Computed values

Crystal  System  Theory  Remark  0 K thermochemical limit for the reaction [eV]
CoBr⁺ formation from gas-phase CoOBr (e⁻ + CoOBr → CoBr⁺ + O + 2e⁻)  -  ωB97M-V//ωB97X-D3(BJ)  not checked against measurements; unsure, as CCSD(T) disagrees  12.44
gas-phase dissociative electron attachment e⁻ + Al(iPr)Cl2 → AlCl2⁻ + iPr  -  ωB97M-V//ωB97X-D3(BJ)  not checked against measurements  0.77
electron-induced heterolytic cleavage of an isolated ClO₃F molecule into O⁻ and the ion–neutral complex ClO₂F⁺  -  r2SCAN-D4//ωB97X-D3(BJ)  not checked against measurements  13.47
gas-phase dissociative electron attachment e⁻ + SiH(NsBu2) → SiH + NsBu2⁻  -  ωB97M-V//ωB97X-D3(BJ)  not checked against measurements  3.19
reaction IrOCl₃(g) + e⁻ → IrOCl₂⁺(g) + Cl⁻(g) + e⁻  -  PBE0-D3(BJ)//ωB97X-D3(BJ)  not checked against measurements  8.25
gas-phase dissociative electron attachment e⁻ + Ni(iPr-amd) → Ni + iPr-amd⁻  iPr-amd: N,N'-diisopropylacetamidinato  B2GP-PLYP-D3(BJ)//ωB97X-D3(BJ)  not checked against measurements  1.46
dissociation of an isolated HfHCl molecule into HfH and Cl⁻ upon capture of a free electron  -  ωB97M-V//ωB97X-D3(BJ)  not checked against measurements; spin-contaminated  1.61
gas-phase ion-pair formation e⁻ + CoCl2(PMe3) → CoCl2⁻ + PMe3⁺ + e⁻  -  B2GP-PLYP-D3(BJ)//ωB97X-D3(BJ)  not checked against measurements; spin-contaminated  6.35
the gas-phase dissociative electron attachment e⁻ + TaH2Cl3 → TaHCl3⁻ + H  -  r2SCAN-D4//ωB97X-D3(BJ)  not checked against measurements  1.03
gas-phase dissociative electron attachment e⁻ + ReO(NMe2) → Re(NMe2)⁻ + O  -  B2GP-PLYP-D3(BJ)//ωB97X-D3(BJ)  not checked against measurements  6.56
the gas-phase dissociative ionization e⁻ + CH2Cl2 → CHCl2 + H⁺ + 2 e⁻  -  ωB97M-V//ωB97X-D3(BJ)  -  17.50
gas-phase dissociative electron attachment e⁻ + Ge(allyl)2 → Ge(allyl)⁻ + allyl  -  PBE0-D3(BJ)//ωB97X-D3(BJ)  not checked against measurements  1.31